Relaxed structures from a DFT study of Ge at the coincidence interface of Cu(111) with Ta-terminated trigonal Ta2N(0001)

They can include metastable forms and reference structures, such as a clean host or a free molecule. Learned potentials proposed many of the starting structures, and made any amorphous part.

A periodic cell (Cu90GeN18Ta36), relaxed in r2SCAN with the first 31 atoms held:
145
Lattice="8.849 2.1896 0 -6.3207 6.5687 0 0 0 24.4581" pbc="T T T"
N 0.414 4.614 19.546
N 3.371 5.349 19.546
N 1.256 7.543 19.546
N -0.437 1.718 19.59
N 2.528 2.434 19.555
N 5.494 3.158 19.59
N -2.545 3.871 19.59
N -4.647 6.081 19.555
N -1.689 6.802 19.555
Ta 1.271 1.219 20.847
Ta 4.208 1.929 20.847
Ta -2.966 5.6 20.847
Ta 7.206 2.64 20.903
Ta -0.844 3.46 20.903
Ta 2.095 4.14 20.853
Ta 4.999 4.837 20.903
Ta 0.005 6.324 20.853
Ta 2.941 7.042 20.853
Cu 0.53 4.938 23.033
Cu 3.032 5.288 23.033
Cu -3.376 7.295 23.031
Cu 1.479 7.28 23.033
Cu 0.284 0.52 23.115
Cu 1.645 2.766 23.072
Cu 4.096 3.133 23.115
Cu -1.868 5.094 23.115
Cu -4.493 5.151 23.072
Cu -0.961 7.4 23.072
Cu -0.794 2.678 23.284
Cu 6.504 2.988 23.284
Cu 5.651 5.271 23.284
Cu 2.955 2.177 0.716
Cu 1.732 4.359 0.679
Cu 0.374 6.522 0.678
Cu -4.643 6.576 0.718
Cu -2.127 6.555 0.717
Cu 2.926 6.617 0.68
Cu 0.461 2.133 0.807
Cu 5.405 2.168 0.806
Cu 7.935 2.172 0.757
Cu -0.809 4.324 0.756
Cu -3.36 4.437 0.807
Cu 4.227 4.433 0.757
Cu 6.734 4.373 0.88
Cu -0.842 1.44 2.845
Cu 1.692 1.446 2.826
Cu 4.193 1.434 2.825
Cu 0.426 3.644 2.811
Cu 2.94 3.637 2.792
Cu 5.453 3.631 2.842
Cu -2.118 3.654 2.844
Cu -3.389 5.844 2.827
Cu -0.856 5.825 2.792
Cu 1.674 5.827 2.765
Cu 4.189 5.838 2.809
Cu 0.408 7.998 2.809
Cu 2.938 8.02 2.793
Cu 0.406 0.708 4.875
Cu -0.859 2.908 4.878
Cu 1.665 2.909 4.874
Cu 4.194 2.906 4.874
Cu 6.73 2.896 4.873
Cu -4.657 5.081 4.87
Cu -2.116 5.094 4.876
Cu 0.41 5.099 4.876
Cu 2.926 5.09 4.876
Cu 5.46 5.088 4.873
Cu -3.385 7.281 4.883
Cu -0.848 7.28 4.874
Cu 1.676 7.273 4.875
Cu 0.386 2.173 6.925
Cu 2.938 2.187 6.908
Cu 5.468 2.178 6.925
Cu 7.965 2.163 6.946
Cu -3.387 4.336 6.914
Cu 4.206 4.378 6.948
Cu 6.721 4.351 6.931
Cu -4.673 6.536 6.902
Cu -2.111 6.53 6.91
Cu -0.849 4.338 6.951
Cu 1.671 4.359 6.971
Cu 0.404 6.543 6.971
Cu 2.928 6.546 6.976
Cu 4.228 1.403 8.902
Cu 1.668 1.463 8.883
Cu -3.429 5.78 8.888
Cu -0.879 1.463 9.008
Cu -2.166 3.59 9.001
Cu 3.034 3.644 9.01
Cu 5.487 3.617 9.012
Cu -0.891 5.725 9.006
Cu 2.852 8.066 9.012
Cu 0.452 3.58 9.065
Cu 1.671 5.822 9.057
Cu 4.194 5.867 9.075
Cu 0.346 7.995 9.069
Cu -3.409 7.249 10.76
Cu 0.488 1.1 11.085
Cu 4.48 2.614 11.1
Cu 2.081 2.938 11.124
Cu -2.558 4.968 11.109
Cu -4.942 5.385 11.126
Cu -1.015 6.911 11.13
Cu 6.877 2.916 11.171
Cu -0.963 3.037 11.158
Ge 0.498 4.94 11.155
Cu 5.373 4.932 11.168
Cu 3.019 5.228 11.197
Cu 1.496 7.309 11.191
Ta 2.939 0.739 13.253
Ta -1.233 5.128 13.34
Ta 2.509 8.724 13.346
Ta 5.912 1.485 13.369
Ta -2.111 2.201 13.394
Ta 0.805 2.935 13.356
Ta 3.753 3.677 13.351
Ta 1.675 5.847 13.408
Ta 4.629 6.539 13.355
N 2.515 2.423 14.635
N 5.453 3.173 14.649
N -4.629 6.094 14.628
N -1.708 6.824 14.636
N -0.423 1.696 14.654
N -2.522 3.914 14.655
N 0.411 4.625 14.697
N 3.36 5.36 14.685
N 1.253 7.549 14.688
Ta 1.257 1.222 15.917
Ta 4.202 1.952 15.921
Ta 7.154 2.686 15.941
Ta -0.855 3.412 15.949
Ta 2.103 4.135 15.949
Ta 5.05 4.872 15.939
Ta -2.958 5.608 15.918
Ta -0.014 6.336 15.949
Ta 2.948 7.068 15.944
Ta 5.891 1.461 18.288
Ta 8.844 2.192 18.291
Ta 0.834 2.91 18.289
Ta 3.791 3.642 18.292
Ta 6.736 4.374 18.312
Ta -1.276 5.101 18.292
Ta 1.679 5.835 18.285
Ta 4.634 6.563 18.288
Ta -3.376 7.293 18.28

A periodic cell (Cu90GeN18Ta36), relaxed in r2SCAN with the first 31 atoms held:
145
Lattice="8.849 2.1896 0 -6.3207 6.5687 0 0 0 24.4581" pbc="T T T"
N 0.414 4.614 19.546
N 3.371 5.349 19.546
N 1.256 7.543 19.546
N -0.437 1.718 19.59
N 2.528 2.434 19.555
N 5.494 3.158 19.59
N -2.545 3.871 19.59
N -4.647 6.081 19.555
N -1.689 6.802 19.555
Ta 1.271 1.219 20.847
Ta 4.208 1.929 20.847
Ta -2.966 5.6 20.847
Ta 7.206 2.64 20.903
Ta -0.844 3.46 20.903
Ta 2.095 4.14 20.853
Ta 4.999 4.837 20.903
Ta 0.005 6.324 20.853
Ta 2.941 7.042 20.853
Cu 0.53 4.938 23.033
Cu 3.032 5.288 23.033
Cu -3.376 7.295 23.031
Cu 1.479 7.28 23.033
Cu 0.284 0.52 23.115
Cu 1.645 2.766 23.072
Cu 4.096 3.133 23.115
Cu -1.868 5.094 23.115
Cu -4.493 5.151 23.072
Cu -0.961 7.4 23.072
Cu -0.794 2.678 23.284
Cu 6.504 2.988 23.284
Cu 5.651 5.271 23.284
Cu 2.957 2.179 0.716
Cu 1.735 4.362 0.68
Cu 0.377 6.523 0.678
Cu -4.641 6.579 0.719
Cu -2.124 6.557 0.718
Cu 2.928 6.619 0.679
Cu 0.463 2.136 0.807
Cu 5.407 2.17 0.805
Cu 7.937 2.175 0.755
Cu -0.807 4.326 0.756
Cu -3.357 4.439 0.807
Cu 4.229 4.436 0.756
Cu 6.738 4.375 0.878
Cu -0.836 1.444 2.842
Cu 4.197 1.439 2.823
Cu 1.698 1.45 2.826
Cu 0.431 3.649 2.811
Cu 2.946 3.64 2.791
Cu 5.458 3.635 2.839
Cu -2.113 3.657 2.842
Cu -3.382 5.847 2.827
Cu -0.85 5.828 2.795
Cu 1.678 5.83 2.765
Cu 4.192 5.843 2.81
Cu 0.412 8.002 2.807
Cu 2.941 8.023 2.791
Cu 0.413 0.712 4.871
Cu -0.85 2.912 4.874
Cu 1.672 2.919 4.873
Cu 4.202 2.912 4.871
Cu 6.738 2.904 4.868
Cu -4.652 5.09 4.87
Cu -2.109 5.095 4.875
Cu 0.418 5.105 4.884
Cu 2.93 5.095 4.876
Cu 5.464 5.094 4.871
Cu -3.377 7.287 4.88
Cu -0.842 7.285 4.872
Cu 1.68 7.278 4.875
Cu 0.395 2.179 6.92
Cu 2.946 2.197 6.901
Cu 5.481 2.182 6.914
Cu 7.978 2.17 6.938
Cu -3.381 4.343 6.914
Cu -0.837 4.345 6.95
Cu 4.206 4.384 6.942
Cu 6.731 4.362 6.925
Cu -2.102 6.53 6.905
Cu -4.662 6.551 6.903
Cu 1.676 4.366 6.988
Cu 2.934 6.548 6.97
Cu 0.412 6.55 6.983
Cu 4.228 1.412 8.877
Cu 1.681 1.485 8.887
Cu -3.423 5.793 8.886
Cu -0.86 1.465 8.992
Cu -2.134 3.619 8.995
Cu 5.48 3.633 8.983
Cu 3.031 3.663 9.021
Cu -0.868 5.728 9.023
Cu 2.879 8.058 8.992
Cu 0.454 3.591 9.086
Cu 1.674 5.822 9.084
Cu 4.213 5.871 9.076
Cu 0.352 7.992 9.062
Cu -3.373 7.261 10.754
Cu 0.556 1.124 11.093
Cu 4.49 2.597 11.096
Cu 2.083 2.983 11.137
Cu -2.525 4.963 11.091
Cu -4.919 5.385 11.117
Cu -0.998 6.863 11.147
Ge 6.937 2.917 11.166
Cu -0.937 3.064 11.173
Cu 0.508 4.947 11.199
Cu 5.368 4.942 11.166
Cu 3.018 5.237 11.196
Cu 1.502 7.274 11.188
Ta 2.939 0.737 13.245
Ta -1.243 5.12 13.339
Ta 4.631 6.537 13.35
Ta 5.913 1.485 13.356
Ta 0.808 2.946 13.365
Ta 3.736 3.679 13.358
Ta 6.725 4.389 13.414
Ta 1.677 5.84 13.398
Ta 2.513 8.727 13.352
N 2.517 2.413 14.637
N -4.63 6.095 14.629
N -1.709 6.828 14.629
N -0.425 1.687 14.659
N 5.454 3.164 14.663
N -2.533 3.922 14.66
N 0.407 4.632 14.684
N 3.364 5.368 14.685
N 1.251 7.549 14.687
Ta 1.258 1.22 15.925
Ta 4.2 1.951 15.925
Ta -0.854 3.41 15.94
Ta 2.098 4.136 15.937
Ta 5.048 4.873 15.941
Ta -2.957 5.608 15.921
Ta -0.014 6.334 15.942
Ta 2.945 7.066 15.944
Ta 7.153 2.683 15.953
Ta 5.891 1.46 18.292
Ta 8.843 2.192 18.293
Ta 0.833 2.912 18.287
Ta 3.792 3.642 18.289
Ta 6.736 4.375 18.313
Ta -1.277 5.1 18.29
Ta 1.678 5.834 18.281
Ta 4.633 6.564 18.289
Ta -3.377 7.295 18.283

A periodic cell (Cu90GeN18Ta36), relaxed in r2SCAN with the first 31 atoms held:
145
Lattice="8.849 2.1896 0 -6.3207 6.5687 0 0 0 24.4581" pbc="T T T"
N 0.414 4.614 19.546
N 3.371 5.349 19.546
N 1.256 7.543 19.546
N -0.437 1.718 19.59
N 2.528 2.434 19.555
N 5.494 3.158 19.59
N -2.545 3.871 19.59
N -4.647 6.081 19.555
N -1.689 6.802 19.555
Ta 1.271 1.219 20.847
Ta 4.208 1.929 20.847
Ta -2.966 5.6 20.847
Ta 7.206 2.64 20.903
Ta -0.844 3.46 20.903
Ta 2.095 4.14 20.853
Ta 4.999 4.837 20.903
Ta 0.005 6.324 20.853
Ta 2.941 7.042 20.853
Cu 0.53 4.938 23.033
Cu 3.032 5.288 23.033
Cu -3.376 7.295 23.031
Cu 1.479 7.28 23.033
Cu 0.284 0.52 23.115
Cu 1.645 2.766 23.072
Cu 4.096 3.133 23.115
Cu -1.868 5.094 23.115
Cu -4.493 5.151 23.072
Cu -0.961 7.4 23.072
Cu -0.794 2.678 23.284
Cu 6.504 2.988 23.284
Cu 5.651 5.271 23.284
Cu 2.957 2.183 0.716
Cu 1.733 4.366 0.682
Cu 0.377 6.527 0.682
Cu -4.643 6.582 0.716
Cu -2.125 6.559 0.715
Cu 2.927 6.621 0.682
Cu 0.462 2.142 0.806
Cu 5.407 2.173 0.805
Cu 7.938 2.178 0.758
Cu -0.808 4.329 0.758
Cu -3.36 4.442 0.804
Cu 4.229 4.438 0.758
Cu 6.736 4.378 0.88
Cu 4.197 1.444 2.821
Cu -0.837 1.453 2.844
Cu 1.695 1.456 2.821
Cu 2.945 3.648 2.793
Cu 5.458 3.638 2.843
Cu -2.118 3.662 2.843
Cu 0.429 3.655 2.813
Cu -0.852 5.834 2.795
Cu 1.678 5.836 2.774
Cu 4.192 5.847 2.811
Cu -3.385 5.853 2.821
Cu 0.413 8.009 2.812
Cu 2.94 8.029 2.794
Cu 0.41 0.722 4.87
Cu -0.857 2.925 4.877
Cu 1.67 2.926 4.87
Cu 4.202 2.918 4.871
Cu 6.742 2.913 4.876
Cu -4.652 5.094 4.868
Cu -2.113 5.105 4.872
Cu 0.414 5.113 4.889
Cu 2.931 5.102 4.887
Cu 5.461 5.096 4.876
Cu -3.381 7.294 4.87
Cu -0.841 7.293 4.87
Cu 1.681 7.288 4.886
Cu 0.389 2.195 6.913
Cu 2.944 2.204 6.893
Cu 5.485 2.196 6.915
Cu -3.381 4.351 6.913
Cu 6.73 4.373 6.937
Cu -2.103 6.547 6.895
Cu -4.667 6.557 6.892
Cu 7.979 2.184 6.956
Cu -0.848 4.359 6.958
Cu 1.674 4.375 6.987
Cu 4.21 4.387 6.957
Cu 0.412 6.561 6.987
Cu 2.936 6.561 6.985
Cu 4.259 1.444 8.873
Cu 1.65 1.507 8.87
Cu -3.421 5.789 8.874
Cu -0.871 1.485 9.017
Cu -2.141 3.616 9.018
Cu 5.5 3.64 9.019
Cu 3.03 3.689 9.024
Cu -0.862 5.731 9.027
Cu 2.85 8.08 9.023
Cu 0.451 3.612 9.083
Cu 1.673 5.833 9.094
Cu 4.206 5.887 9.08
Cu 0.36 8.001 9.082
Ge 2.935 0.732 10.687
Cu 0.491 1.143 11.121
Cu 4.513 2.644 11.122
Cu 2.063 3.027 11.147
Cu -2.518 4.975 11.121
Cu -4.935 5.399 11.144
Cu -0.962 6.909 11.148
Cu 6.9 2.927 11.167
Cu -0.947 3.068 11.167
Cu 0.487 4.97 11.204
Cu 5.381 4.957 11.166
Cu 3.018 5.252 11.203
Cu 1.511 7.304 11.202
Ta 2.935 0.734 13.212
Ta 5.92 1.486 13.375
Ta 0.792 2.943 13.372
Ta 3.749 3.685 13.362
Ta 6.729 4.383 13.387
Ta -1.235 5.122 13.362
Ta 1.672 5.842 13.4
Ta 4.623 6.531 13.371
Ta 2.501 8.719 13.364
N 2.515 2.413 14.631
N -4.627 6.097 14.631
N -1.719 6.829 14.631
N -0.43 1.691 14.656
N 5.449 3.174 14.656
N -2.529 3.909 14.656
N 0.415 4.629 14.691
N 3.355 5.362 14.691
N 1.251 7.54 14.691
Ta 1.256 1.219 15.92
Ta 4.198 1.95 15.921
Ta 7.149 2.684 15.938
Ta -0.856 3.409 15.938
Ta 2.097 4.139 15.944
Ta 5.049 4.872 15.939
Ta -2.959 5.608 15.919
Ta -0.013 6.332 15.944
Ta 2.94 7.063 15.945
Ta 5.891 1.461 18.288
Ta 8.843 2.191 18.29
Ta 0.834 2.91 18.287
Ta 3.791 3.641 18.29
Ta 6.736 4.374 18.311
Ta -1.276 5.1 18.29
Ta 1.678 5.834 18.284
Ta 4.634 6.563 18.288
Ta -3.377 7.293 18.283

A periodic cell (Cu90GeN18Ta36), relaxed in r2SCAN with the first 31 atoms held:
145
Lattice="8.849 2.1896 0 -6.3207 6.5687 0 0 0 24.4581" pbc="T T T"
N 0.414 4.614 19.546
N 3.371 5.349 19.546
N 1.256 7.543 19.546
N -0.437 1.718 19.59
N 2.528 2.434 19.555
N 5.494 3.158 19.59
N -2.545 3.871 19.59
N -4.647 6.081 19.555
N -1.689 6.802 19.555
Ta 1.271 1.219 20.847
Ta 4.208 1.929 20.847
Ta -2.966 5.6 20.847
Ta 7.206 2.64 20.903
Ta -0.844 3.46 20.903
Ta 2.095 4.14 20.853
Ta 4.999 4.837 20.903
Ta 0.005 6.324 20.853
Ta 2.941 7.042 20.853
Cu 0.53 4.938 23.033
Cu 3.032 5.288 23.033
Cu -3.376 7.295 23.031
Cu 1.479 7.28 23.033
Cu 0.284 0.52 23.115
Cu 1.645 2.766 23.072
Cu 4.096 3.133 23.115
Cu -1.868 5.094 23.115
Cu -4.493 5.151 23.072
Cu -0.961 7.4 23.072
Cu -0.794 2.678 23.284
Cu 6.504 2.988 23.284
Cu 5.651 5.271 23.284
Cu 2.963 2.174 0.715
Cu 1.741 4.355 0.678
Cu 0.384 6.518 0.679
Cu -4.634 6.573 0.716
Cu -2.117 6.55 0.717
Cu 2.934 6.612 0.681
Cu 0.469 2.13 0.804
Cu 5.414 2.163 0.804
Cu 7.944 2.168 0.758
Cu -0.801 4.32 0.758
Cu -3.351 4.434 0.807
Cu 4.237 4.429 0.758
Cu 6.743 4.37 0.88
Cu -0.825 1.434 2.842
Cu 1.707 1.44 2.823
Cu 4.207 1.427 2.822
Cu -2.104 3.646 2.847
Cu 0.444 3.638 2.809
Cu 2.958 3.63 2.792
Cu 5.47 3.621 2.84
Cu -3.372 5.838 2.825
Cu -0.838 5.818 2.793
Cu 1.691 5.819 2.767
Cu 4.205 5.832 2.81
Cu 0.424 7.992 2.809
Cu 2.955 8.013 2.794
Cu 0.428 0.699 4.875
Cu -0.832 2.9 4.875
Cu 1.69 2.903 4.872
Cu 4.219 2.895 4.873
Cu 6.758 2.889 4.872
Cu -4.631 5.072 4.872
Cu -2.093 5.084 4.872
Cu 0.435 5.09 4.882
Cu 2.951 5.08 4.879
Cu 5.478 5.071 4.874
Cu -3.364 7.272 4.877
Cu -0.825 7.272 4.871
Cu 1.699 7.263 4.876
Cu 0.424 2.161 6.922
Cu 2.972 2.175 6.905
Cu 5.51 2.171 6.915
Cu 7.998 2.15 6.948
Cu -3.353 4.316 6.905
Cu -0.821 4.329 6.949
Cu 6.758 4.342 6.928
Cu -4.643 6.525 6.9
Cu -2.083 6.518 6.9
Cu 1.701 4.352 6.975
Cu 4.228 4.357 6.964
Cu 0.43 6.533 6.982
Cu 2.955 6.533 6.976
Cu 1.714 1.438 8.882
Cu 4.293 1.389 8.877
Cu -3.389 5.756 8.868
Cu -0.84 1.443 9.007
Cu -2.108 3.573 9.01
Cu 3.043 3.639 9.028
Cu 5.528 3.606 9.008
Cu -0.85 5.698 9.025
Cu 2.891 8.055 9.013
Cu 0.468 3.577 9.052
Cu 1.694 5.817 9.085
Cu 4.238 5.856 9.06
Cu 0.39 7.974 9.08
Cu -3.299 7.204 10.74
Cu 0.552 1.083 11.089
Cu 4.552 2.59 11.114
Ge 2.135 2.944 11.139
Cu -2.467 4.94 11.085
Cu -4.873 5.379 11.111
Cu -0.915 6.881 11.137
Cu 6.939 2.902 11.17
Cu -0.948 3.014 11.165
Cu 0.504 4.928 11.197
Cu 5.396 4.925 11.162
Cu 3.04 5.26 11.193
Cu 1.552 7.281 11.203
Ta 2.932 0.733 13.249
Ta -1.24 5.119 13.345
Ta 4.629 6.534 13.349
Ta 5.909 1.489 13.363
Ta 0.803 2.947 13.359
Ta 3.745 3.682 13.361
Ta 6.729 4.385 13.39
Ta 1.669 5.847 13.41
Ta 2.508 8.734 13.357
N 2.514 2.419 14.649
N -4.633 6.092 14.63
N -1.712 6.828 14.629
N -0.426 1.694 14.658
N 5.446 3.17 14.656
N -2.531 3.912 14.653
N 0.406 4.629 14.694
N 3.359 5.365 14.688
N 1.249 7.546 14.68
Ta 1.253 1.219 15.926
Ta 4.201 1.95 15.93
Ta 7.148 2.681 15.94
Ta -0.86 3.411 15.943
Ta 2.096 4.138 15.947
Ta 5.047 4.872 15.938
Ta -2.961 5.61 15.913
Ta -0.018 6.337 15.945
Ta 2.944 7.066 15.943
Ta 5.89 1.462 18.291
Ta 8.843 2.192 18.29
Ta 0.834 2.911 18.29
Ta 3.791 3.641 18.291
Ta 6.735 4.374 18.311
Ta -1.276 5.101 18.29
Ta 1.678 5.835 18.282
Ta 4.634 6.563 18.289
Ta -3.377 7.293 18.281

A periodic cell (Cu90GeN18Ta36), relaxed in r2SCAN with the first 31 atoms held:
145
Lattice="8.849 2.1896 0 -6.3207 6.5687 0 0 0 24.4581" pbc="T T T"
N 0.414 4.614 19.546
N 3.371 5.349 19.546
N 1.256 7.543 19.546
N -0.437 1.718 19.59
N 2.528 2.434 19.555
N 5.494 3.158 19.59
N -2.545 3.871 19.59
N -4.647 6.081 19.555
N -1.689 6.802 19.555
Ta 1.271 1.219 20.847
Ta 4.208 1.929 20.847
Ta -2.966 5.6 20.847
Ta 7.206 2.64 20.903
Ta -0.844 3.46 20.903
Ta 2.095 4.14 20.853
Ta 4.999 4.837 20.903
Ta 0.005 6.324 20.853
Ta 2.941 7.042 20.853
Cu 0.53 4.938 23.033
Cu 3.032 5.288 23.033
Cu -3.376 7.295 23.031
Cu 1.479 7.28 23.033
Cu 0.284 0.52 23.115
Cu 1.645 2.766 23.072
Cu 4.096 3.133 23.115
Cu -1.868 5.094 23.115
Cu -4.493 5.151 23.072
Cu -0.961 7.4 23.072
Cu -0.794 2.678 23.284
Cu 6.504 2.988 23.284
Cu 5.651 5.271 23.284
Cu 2.955 2.177 0.715
Cu 1.733 4.361 0.679
Cu 0.376 6.523 0.679
Cu -4.644 6.577 0.72
Cu -2.126 6.555 0.715
Cu 2.926 6.617 0.681
Cu 0.461 2.135 0.807
Cu 5.404 2.169 0.803
Cu 7.936 2.173 0.757
Cu -0.809 4.324 0.758
Cu -3.359 4.438 0.806
Cu 4.228 4.435 0.756
Cu 6.736 4.374 0.881
Cu -0.838 1.441 2.845
Cu 1.693 1.448 2.826
Cu 4.194 1.434 2.822
Cu 0.428 3.646 2.811
Cu 2.943 3.638 2.789
Cu 5.455 3.63 2.84
Cu -2.118 3.655 2.845
Cu -3.385 5.844 2.826
Cu -0.853 5.825 2.791
Cu 1.675 5.827 2.769
Cu 4.191 5.84 2.81
Cu 0.408 8 2.807
Cu 2.939 8.019 2.795
Cu 0.41 0.707 4.876
Cu -0.856 2.908 4.875
Cu 1.669 2.913 4.873
Cu 4.197 2.905 4.87
Cu 6.735 2.898 4.872
Cu -4.652 5.083 4.873
Cu -2.112 5.096 4.877
Cu 0.41 5.1 4.88
Cu 2.93 5.091 4.877
Cu 5.461 5.085 4.872
Cu -3.384 7.281 4.879
Cu -0.846 7.28 4.87
Cu 1.675 7.275 4.877
Cu 0.391 2.175 6.917
Cu 2.942 2.186 6.901
Cu 5.477 2.176 6.917
Cu 7.973 2.167 6.946
Cu -3.38 4.332 6.909
Cu 4.21 4.374 6.945
Cu 6.728 4.351 6.934
Cu -4.668 6.541 6.909
Cu -2.106 6.535 6.912
Cu -0.848 4.335 6.956
Cu 1.666 4.366 6.969
Cu 0.405 6.539 6.976
Cu 2.93 6.548 6.974
Cu 4.228 1.418 8.895
Cu 1.67 1.477 8.887
Cu -3.421 5.774 8.873
Cu -0.866 1.464 9.007
Cu -2.144 3.588 9.016
Cu 5.492 3.62 9.012
Cu 3 3.675 8.98
Cu -0.878 5.71 9.021
Cu 0.375 7.97 9.048
Cu 2.862 8.074 9.017
Cu 0.454 3.587 9.079
Cu 1.668 5.815 9.09
Cu 4.202 5.877 9.063
Cu -3.406 7.21 10.747
Cu 0.527 1.112 11.097
Ge 4.524 2.556 11.12
Cu 2.095 2.968 11.126
Cu -2.514 4.952 11.098
Cu -4.93 5.368 11.121
Cu -0.969 6.854 11.146
Cu 6.94 2.92 11.164
Cu -0.949 3.033 11.168
Cu 0.505 4.921 11.199
Cu 5.371 4.944 11.172
Cu 2.995 5.262 11.196
Cu 1.499 7.28 11.195
Ta 2.93 0.737 13.255
Ta -1.237 5.123 13.347
Ta 4.629 6.529 13.349
Ta 2.5 8.722 13.34
Ta 5.916 1.488 13.37
Ta -2.104 2.207 13.41
Ta 0.803 2.941 13.355
Ta 3.751 3.674 13.357
Ta 1.672 5.84 13.396
N 2.516 2.414 14.643
N -4.628 6.093 14.622
N -1.714 6.826 14.635
N -0.416 1.685 14.653
N 5.449 3.168 14.663
N -2.533 3.918 14.657
N 0.412 4.624 14.683
N 3.362 5.37 14.685
N 1.259 7.546 14.686
Ta 1.255 1.217 15.921
Ta 4.202 1.948 15.93
Ta 7.155 2.683 15.946
Ta -0.855 3.408 15.934
Ta 2.099 4.135 15.939
Ta 5.049 4.872 15.943
Ta -2.957 5.604 15.921
Ta -0.013 6.332 15.94
Ta 2.947 7.067 15.946
Ta 5.891 1.46 18.29
Ta 8.844 2.194 18.293
Ta 0.835 2.912 18.286
Ta 3.792 3.642 18.292
Ta 6.736 4.375 18.311
Ta -1.276 5.1 18.289
Ta 1.679 5.836 18.279
Ta 4.634 6.563 18.291
Ta -3.376 7.294 18.283

A periodic cell (Cu90GeN18Ta36), relaxed in r2SCAN with the first 31 atoms held:
145
Lattice="8.849 2.1896 0 -6.3207 6.5687 0 0 0 24.4581" pbc="T T T"
N 0.414 4.614 19.546
N 3.371 5.349 19.546
N 1.256 7.543 19.546
N -0.437 1.718 19.59
N 2.528 2.434 19.555
N 5.494 3.158 19.59
N -2.545 3.871 19.59
N -4.647 6.081 19.555
N -1.689 6.802 19.555
Ta 1.271 1.219 20.847
Ta 4.208 1.929 20.847
Ta -2.966 5.6 20.847
Ta 7.206 2.64 20.903
Ta -0.844 3.46 20.903
Ta 2.095 4.14 20.853
Ta 4.999 4.837 20.903
Ta 0.005 6.324 20.853
Ta 2.941 7.042 20.853
Cu 0.53 4.938 23.033
Cu 3.032 5.288 23.033
Cu -3.376 7.295 23.031
Cu 1.479 7.28 23.033
Cu 0.284 0.52 23.115
Cu 1.645 2.766 23.072
Cu 4.096 3.133 23.115
Cu -1.868 5.094 23.115
Cu -4.493 5.151 23.072
Cu -0.961 7.4 23.072
Cu -0.794 2.678 23.284
Cu 6.504 2.988 23.284
Cu 5.651 5.271 23.284
Cu 2.957 2.182 0.718
Cu 1.733 4.363 0.679
Cu 0.375 6.528 0.679
Cu -4.643 6.582 0.718
Cu -2.126 6.559 0.717
Cu 2.927 6.622 0.68
Cu 0.461 2.139 0.808
Cu 5.406 2.173 0.808
Cu 7.938 2.177 0.758
Cu -0.808 4.33 0.757
Cu -3.359 4.441 0.808
Cu 4.228 4.437 0.758
Cu 6.736 4.378 0.882
Cu -0.837 1.447 2.846
Cu 4.197 1.442 2.825
Cu 1.696 1.455 2.827
Cu 2.943 3.645 2.794
Cu 5.455 3.639 2.845
Cu -2.113 3.663 2.846
Cu 0.429 3.654 2.812
Cu -0.851 5.835 2.795
Cu 1.678 5.835 2.762
Cu 4.192 5.846 2.811
Cu -3.385 5.852 2.827
Cu 0.413 8.009 2.811
Cu 2.943 8.027 2.794
Cu 0.414 0.716 4.875
Cu -0.852 2.915 4.879
Cu 1.669 2.92 4.876
Cu 4.199 2.915 4.875
Cu 6.736 2.911 4.877
Cu -4.648 5.092 4.875
Cu -2.111 5.106 4.877
Cu 0.416 5.11 4.88
Cu 2.932 5.1 4.877
Cu 5.467 5.1 4.877
Cu -3.379 7.292 4.883
Cu -0.841 7.293 4.876
Cu 1.682 7.284 4.876
Cu 0.395 2.188 6.927
Cu 2.944 2.2 6.911
Cu 5.481 2.192 6.927
Cu 7.976 2.193 6.945
Cu -0.852 4.347 6.947
Cu -3.378 4.353 6.927
Cu 4.224 4.383 6.945
Cu 6.732 4.371 6.941
Cu -2.102 6.546 6.911
Cu -4.662 6.555 6.91
Cu 1.678 4.364 6.967
Cu 0.406 6.561 6.969
Cu 2.944 6.566 6.966
Cu 4.242 1.429 8.896
Cu 1.677 1.494 8.897
Cu -3.42 5.811 8.899
Cu -0.866 1.489 9.022
Cu -2.142 3.613 9.023
Cu 5.506 3.635 9.022
Cu 3.049 3.655 9.028
Cu -0.895 5.73 9.03
Cu 2.872 8.109 9.028
Cu 0.45 3.594 9.091
Ge 1.676 5.832 9.117
Cu 4.226 5.888 9.089
Cu 0.351 8.012 9.091
Cu 2.943 0.728 10.767
Cu 0.513 1.147 11.101
Cu 4.515 2.624 11.1
Cu -2.528 4.985 11.102
Cu 6.913 2.932 11.173
Cu 2.095 2.989 11.152
Cu -0.953 3.068 11.175
Cu 5.387 4.945 11.173
Cu 0.497 4.955 11.226
Cu 3.029 5.261 11.224
Cu -4.915 5.437 11.151
Cu -0.998 6.901 11.151
Cu 1.501 7.302 11.226
Ta 2.936 0.734 13.262
Ta 3.753 3.673 13.345
Ta -1.243 5.124 13.347
Ta 2.512 8.726 13.348
Ta 5.918 1.481 13.354
Ta 0.8 2.939 13.353
Ta 6.73 4.381 13.393
Ta 1.675 5.84 13.422
Ta 4.626 6.535 13.353
N 2.515 2.418 14.634
N -4.629 6.091 14.633
N -1.71 6.826 14.633
N -0.424 1.691 14.652
N 5.451 3.167 14.652
N -2.529 3.91 14.652
N 0.408 4.621 14.686
N 3.367 5.354 14.685
N 1.252 7.55 14.684
Ta 1.257 1.218 15.92
Ta 4.202 1.949 15.919
Ta 7.153 2.682 15.939
Ta -0.853 3.41 15.938
Ta 2.1 4.132 15.941
Ta 5.049 4.87 15.938
Ta -2.959 5.604 15.92
Ta -0.016 6.333 15.94
Ta 2.946 7.064 15.941
Ta 5.891 1.46 18.289
Ta 8.844 2.191 18.291
Ta 0.834 2.91 18.288
Ta 3.791 3.641 18.29
Ta 6.736 4.374 18.311
Ta -1.276 5.101 18.29
Ta 1.679 5.834 18.28
Ta 4.634 6.563 18.289
Ta -3.377 7.293 18.279
